Computed values

La replacing Hf in polar orthorhombic hafnia in No. 29 (spin magnetic moments of 2 and 1 μB in charge states +1 and 0, respectively, metastable in charge state 0) was studied in HSE06 hybrid DFT (remark: the same atoms are lower as another defect; the host itself traps this carrier about as well), where its transition level above valence band (+1/0) equals 0.62 eV and its transition level below conduction band (+1/0) equals 5.47 eV.
A Mn interstitial in cubic yttria was studied in HSE06 hybrid DFT (remark: a lower state may be missing; less sure for a partly filled d or f shell; a charge may not be stable; the host's gap may be too narrow; this method missed its lab check), where its transition level above valence band (+1/0) equals 4.86 eV, its transition level below conduction band (+1/0) equals 0.80 eV, its transition level above valence band (0/-1) equals 5.09 eV and its transition level below conduction band (0/-1) equals 0.56 eV.
Within DD-RSH-CAM, Pd replacing Cd in zinc-blende cadmium sulphide in No. 216 (remark: less sure for a partly filled d or f shell; a charge may not be stable) is found to have a transition level above valence band (+2/+1) of 0.58 eV, a transition level below conduction band (+2/+1) of 2.10 eV, a transition level above valence band (+1/0) of 0.65 eV and a transition level below conduction band (+1/0) of 2.03 eV.
Within HSE06 hybrid DFT, a C interstitial neighboring substitutional Pt in silicon (spin magnetic moments of 0 and 1 μB in charge states 0 and -1, respectively, metastable in charge state -1) (remark: the same atoms are lower as another defect; the spin is unsure) is found to have a transition level above valence band (0/-1) of 0.75 eV and a transition level below conduction band (0/-1) of 0.40 eV.
Within HSE06 hybrid DFT, Ni replacing La in hexagonal lanthana (spin magnetic moments of 2 and 1 μB in charge states -1 and -2, respectively, metastable in charge state -2) (remark: it has rearranged away from the named sites) is found to have a transition level above valence band (-1/-2) of 3.56 eV and a transition level below conduction band (-1/-2) of 1.68 eV.
Si replacing N in Al₇BN₈ in No. 8 (ordered alloy, 2a site coordinated by 1 B and 3 Al at an average distance of 1.83 Å) was studied in DD-RSH-CAM (remark: this method missed its lab check), where its transition level above valence band (+3/0) equals 3.16 eV, its transition level below conduction band (+3/0) equals 2.73 eV, its transition level above valence band (0/-1) equals 3.63 eV and its transition level below conduction band (0/-1) equals 2.26 eV.
Within r2SCAN meta-GGA, a Fe interstitial in alpha-aluminum oxide (ground-state configuration in each charge state) (remark: the spin is unsure; not checked against measurements) is found to have a transition level above valence band (+3/+2) of 1.33 eV, a pressure coefficient of the transition level's height above the valence band (+3/+2) of -19 meV/GPa and a pressure coefficient of the transition level's depth below the conduction band (+3/+2) of 69 meV/GPa.
Within HSE06 hybrid DFT, Fe on Si's site in Si2N2O in Cmc21 (net spin 3 μB at charge +1 and 4 μB at charge 0) (remark: the spin is unsure) is found to have a transition level above valence band (+1/0) of 0.18 eV and a transition level below conduction band (+1/0) of 6.42 eV.
Within HSE06 hybrid DFT, Ag replacing Ge in argutite (germania) (N↑ − N↓ equivalent to 1 μB at q = 0 and 2 μB at q = -1) is found to have a transition level above valence band (0/-1) of 1.46 eV and a transition level below conduction band (0/-1) of 2.32 eV.
Within DD-r²SCAN, Au replacing Zr in monoclinic zirconium dioxide (N↑ − N↓ equivalent to 1 μB at q = -4 and 0 μB at q = -5) (remark: it has rearranged away from the named sites; one charge is never the lowest (negative U); an unsure charge correction) is found to have a transition level above valence band (-4/-5) of 4.42 eV and a transition level below conduction band (-4/-5) of 1.59 eV.
Within r2SCAN meta-GGA, S replacing C neighboring O replacing C in 4H-silicon carbide in No. 186 (ground-state configuration in each charge state) (remark: its two charges lie on unlike sites or axes; not checked against measurements) is found to have a transition level above valence band (+1/0) of 2.53 eV, a pressure coefficient of the transition level's height above the valence band (+1/0) of 19 meV/GPa and a pressure coefficient of the transition level's depth below the conduction band (+1/0) of -17 meV/GPa.
an extra Fe atom in hydrogenated amorphous silicon carbonitride (SiCN:H) with 39% H (mean over cells' lowest sites) was studied in r²SCAN+rVV10 on r²SCAN geometries (remark: not checked against measurements; the glass is a bond-switching model), where its transition level above valence band (+2/+1) equals 0.78 eV, its transition level above valence band (+1/0) equals 1.27 eV and its transition level above valence band (0/-1) equals 2.57 eV.
Pt replacing Mo in 2H-molybdenum ditelluride was studied in HSE06 hybrid DFT (remark: spin-orbit coupling matters here, and is left out; less sure for a partly filled d or f shell), where its transition level above valence band (+1/0) equals 0.18 eV and its transition level below conduction band (+1/0) equals 1.03 eV.
Co replacing Hf in hafnon (hafnium silicate) (N↑ − N↓ equivalent to 3 μB at q = -2 and 2 μB at q = -3) was studied in HISS (remark: the host itself traps this carrier about as well; this method missed its lab check), where its transition level above valence band (-2/-3) equals 7.89 eV and its transition level below conduction band (-2/-3) equals 0.32 eV.
Within r²SCAN with HSE06 band edges, Na replacing Ti in cubic STO in No. 221 (remark: a charge may not be stable; the host's gap is unsure; the carriers probably lie mostly on the host's atoms) is found to have a transition level above valence band (+1/-3) of 0.80 eV and a transition level below conduction band (+1/-3) of 2.54 eV.
Within r²SCAN with HSE06 band edges, Ag replacing Sc in C-type scandia (at the 8a Wyckoff position with 6 O nearest neighbours, average distance 2.12 Å) (remark: less sure for a partly filled d or f shell; the host's gap may be too narrow) is found to have a transition level above valence band (+2/+1) of 0.91 eV, a transition level below conduction band (+2/+1) of 4.78 eV, a transition level above valence band (+1/0) of 1.31 eV, a transition level below conduction band (+1/0) of 4.38 eV, a transition level above valence band (0/-1) of 2.12 eV and a transition level below conduction band (0/-1) of 3.58 eV.